First-principles data

O vacancy with added 2 H near the interface of amorphous Al2O3 on ZnO(11-20), at a depth of 0.5 Å in amorphous Al2O3 from interface 1
functional: r2SCAN
remark: one site in one model; a lower structure may be missing; not checked against measurements
E_bind(2 H) referenced to free atoms, positive for binding, q = +2 for both initial and final states: 5.38 eV
E_bind (positive = bound) referenced to 2 H atoms in vacuum, EF = (E_VBM + E_CBM)/2 of ZnO: 5.38 eV
energy to remove 2 H atoms to the free-atom limit, Fermi level at the bottom of the ZnO conduction band: 5.38 eV

regular As–As bond carrying 2 additional H atoms, near the Al2O3/As-terminated In0.5Ga0.5As(001) interface, in In0.5Ga0.5As, 1.2 Å from the lower As-terminated In0.5Ga0.5As(001)/Al2O3 interface (no. 2)
functional: HISS
remark: one site in one model; a lower state of another sort isn't counted; not checked against measurements
E_bind(2 H) referenced to free atoms, positive for binding, q = 0 for both initial and final states: 5.17 eV
binding energy relative to 2 free H atoms (positive if bound), Fermi level at the VBM of In0.5Ga0.5As: 5.17 eV
E_bind (positive = bound) referenced to 2 H atoms in vacuum, EF = (E_VBM + E_CBM)/2 of In0.5Ga0.5As: 5.17 eV
energy to remove 2 H atoms to the free-atom limit, Fermi level at the bottom of the In0.5Ga0.5As conduction band: 5.17 eV

an O vacancy with added 2 H near the interface of amorphous SiO2 on amorphous InGaZnO4, 2.2 Å into the amorphous InGaZnO4 from interface 2
functional: HSE06
remark: one site in one model; the defect moves or rebonds away from this site; an unsure charge correction; a lower structure may be missing; the passivant doesn't stay bonded at the defect; a nearby site is lower; a lower state of another sort isn't counted; includes a wider rearrangement of the stack; not checked against measurements
passivation energy gain relative to 2 free H atoms (positive = bound), for the Fermi level at EV in a-InGaZnO4: 10.64 eV
Eb relative to 2 free H atoms (positive if bound), EF at midgap of a-InGaZnO4: 8.02 eV
binding energy against dissociation into 2 free H atoms (positive = bound), at EF = EC of amorphous InGaZnO4: 5.40 eV

an O vacancy with added 2 H near the interface of HfO2 on Ge(001), 0.4 Å into the amorphous HfO2 from interface 1, the upper (001) face of Ge against HfO2
functional: r2SCAN
remark: one site in one model; includes a wider rearrangement of the stack; the carrier is trapped on other atoms nearby; not checked against measurements
E_bind(2 H) referenced to free atoms, positive for binding, q = +1 for both initial and final states: 5.93 eV